| crystal | case | theory | remark | result |
|---|---|---|---|---|
| SiMe3(NEt2) adsorbed on Si(100)-(2×1), with one Cl on each dimer atom | coverage 0.85 per nm², intact | r2SCAN+rVV10 | the gap nearly closes, so it's sensitive to the cell and method | shortest nonbonded distance from adsorbate H to surface Cl 2.92 Å |
| SiMe2(NMe2)2 adsorbed on Si0.5Ge0.5(100)-(2×1), with one Cl on each dimer atom | associative (non-dissociative) adsorption at 0.82 nm⁻² | r2SCAN+rVV10 | the gap nearly closes, so it's sensitive to the cell and method; one random arrangement of the alloy | shortest nonbonded distance from adsorbate H to surface Cl 2.81 Å |
| HF adsorbed on Ge(111)-(1×1)-Cl with monolayer Cl termination of the top Ge atoms | associative (non-dissociative) adsorption at 0.80 nm⁻² | r2SCAN+rVV10 | - | shortest nonbonded distance from adsorbate H to surface Cl 2.66 Å; largest change in F-H bond length on adsorption 0.004 Å |
| dicobalt hexacarbonyl tert-butylacetylene adsorbed on chlorinated monoclinic HfO2(-111), with 2.3 terminal Cl and 6.9 bridging Cl per nm² | associative (non-dissociative) adsorption at 0.76 nm⁻² | r2SCAN+rVV10 | - | shortest nonbonded distance from adsorbate H to surface Cl 2.71 Å |